compound	functional	remark	result
SiFCH3* → CH3* + SiF* on Ni/Si-terminated NiSi(111)	rev-vdW-DF2	-	TS C···Si distance (bond cleavage) 2.03 Å; ν_imag of the transition state (magnitude, slab frozen) 109 cm^-1; net adsorbate charge at the transition state from Bader analysis -0.11 e; ZPE correction to the forward barrier -0.03 eV
Si(CH3)(CHCH2)(a) → SiCH3(a) + CH2CH(a) on the copper (111) surface	rev-vdW-DF2	the saddle has no imaginary mode on a rigid slab	TS C···Si distance (bond cleavage) 3.19 Å; net adsorbate charge at the transition state from Bader analysis 0.01 e; ZPE correction to the forward barrier -0.04 eV
splitting of adsorbed SiC into adsorbed carbon and adsorbed Si on Al-terminated Al3Ta(110)	rev-vdW-DF2	-	TS C···Si distance (bond cleavage) 2.94 Å; ν_imag of the transition state (magnitude, slab frozen) 101 cm^-1; ZPE correction to the forward barrier -0.01 eV
SiClCH3(a) → CH3(a) + SiCl(a) on the molybdenum (110) surface	rev-vdW-DF2	-	TS C···Si distance (bond cleavage) 2.21 Å; ν_imag of the transition state (magnitude, slab frozen) 258 cm^-1; net adsorbate charge at the transition state from Bader analysis -0.61 e; ZPE correction to the forward barrier -0.08 eV
the reaction cyclo[C(CH2CH3)(SiCl2)CHCHCHCH]* → (EtCp)* + SiCl2* on Ni-terminated δ-Ni2Si(100) (axes b < a < c)	rev-vdW-DF2	-	TS C···Si distance (bond cleavage) 3.06 Å; ν_imag of the transition state (magnitude, slab frozen) 68 cm^-1; net adsorbate charge at the transition state from Bader analysis -0.15 e; ZPE correction to the forward barrier -0.06 eV
formation of Si(CH3)(OC(CF3)(CHC(CF3)(O)))* and CH3* from Si(CH3)2(OC(CF3)(CHC(CF3)(O)))* on the Ru(0001) slab	rev-vdW-DF2	-	TS C···Si distance (bond cleavage) 2.21 Å; ν_imag of the transition state (magnitude, slab frozen) 119 cm^-1; net adsorbate charge at the transition state from Bader analysis -0.81 e; ZPE correction to the forward barrier -0.05 eV
reaction SiCl3CH3* → CH3* + SiCl3* on Si-terminated MnP-type RhSi(011) (axes b < a < c)	rev-vdW-DF2	a structure isn't fully relaxed	TS C···Si distance (bond cleavage) 2.64 Å; ν_imag of the transition state (magnitude, slab frozen) 173 cm^-1; net adsorbate charge at the transition state from Bader analysis -0.46 e; ZPE correction to the forward barrier -0.06 eV
the reaction SiF3CH3* → CH3* + SiF3* on W(110)	rev-vdW-DF2	DFT didn't follow the whole path	TS C···Si distance (bond cleavage) 1.92 Å; ν_imag of the transition state (magnitude, slab frozen) 83 cm^-1; net adsorbate charge at the transition state from Bader analysis -0.62 e; ZPE correction to the forward barrier -0.04 eV
the reaction SiC* → C* + Si* on Si-terminated Mo3Si(110)	rev-vdW-DF2	-	TS C···Si distance (bond cleavage) 3.76 Å; ν_imag of the transition state (magnitude, slab frozen) 115 cm^-1; net adsorbate charge at the transition state from Bader analysis -1.56 e; ZPE correction to the forward barrier -0.03 eV
the reaction SiH2CH3* → CH3* + SiH2* on Si-terminated CoSi2(111)	rev-vdW-DF2	-	TS C···Si distance (bond cleavage) 2.24 Å; ν_imag of the transition state (magnitude, slab frozen) 165 cm^-1; net adsorbate charge at the transition state from Bader analysis -0.12 e; ZPE correction to the forward barrier -0.02 eV
dissociation of adsorbed SiHCH3 into adsorbed CH3 and SiH on the Si-terminated C54 TiSi2(111) surface	rev-vdW-DF2	-	TS C···Si distance (bond cleavage) 2.19 Å; ν_imag of the transition state (magnitude, slab frozen) 245 cm^-1; net adsorbate charge at the transition state from Bader analysis -0.40 e; ZPE correction to the forward barrier -0.02 eV
SiCl(CH3)2(a) → SiClCH3(a) + CH3(a) on the nickel (111) surface	rev-vdW-DF2	-	TS C···Si distance (bond cleavage) 2.33 Å; ν_imag of the transition state (magnitude, slab frozen) 164 cm^-1; net adsorbate charge at the transition state from Bader analysis 0.18 e; ZPE correction to the forward barrier -0.05 eV
surface step SiHCH3(ads) → CH3(ads) + SiH(ads) on CsCl-structured RuSi(110) with mixed Ru/Si termination	rev-vdW-DF2	-	TS C···Si distance (bond cleavage) 2.26 Å; ν_imag of the transition state (magnitude, slab frozen) 162 cm^-1; net adsorbate charge at the transition state from Bader analysis 0.03 e; ZPE correction to the forward barrier -0.02 eV
reaction of adsorbed SiCH3 with adsorbed H to give adsorbed CH4 and adsorbed Si on the Si-terminated (111) surface of NiSi2	rev-vdW-DF2	-	TS C···Si distance (bond cleavage) 2.23 Å; carbon-hydrogen distance in the activated complex (bond being formed) 1.37 Å; ν_imag of the transition state (magnitude, slab frozen) 1231 cm^-1; net adsorbate charge at the transition state from Bader analysis 0.15 e; ZPE correction to the forward barrier -0.10 eV
dissociation of adsorbed SiC into C* and Si* on Rh(111)	rev-vdW-DF2	-	TS C···Si distance (bond cleavage) 2.26 Å; ν_imag of the transition state (magnitude, slab frozen) 146 cm^-1; net adsorbate charge at the transition state from Bader analysis 0.27 e; ZPE correction to the forward barrier -0.01 eV
SiH2CH2CHCH2* → CH2CHCH2* + SiH2* on Si-terminated IrSi(011) (lattice parameters b < a < c)	rev-vdW-DF2	-	TS C···Si distance (bond cleavage) 2.24 Å; ν_imag of the transition state (magnitude, slab frozen) 130 cm^-1; net adsorbate charge at the transition state from Bader analysis 0.22 e; ZPE correction to the forward barrier -0.01 eV